{"formula": "Sb at the Σ13 (320)[001] STGB in fcc Cu", "case": "areal solute density 1/0.69 nm⁻²", "xc": "DFT (r2SCAN)", "remark": "not checked against measurements", "segregation energy to the free surface, referenced to a substitutional solute in bulk Cu, without solute migration to another surface site after cleavage (negative favours segregation) [eV]": -2.06}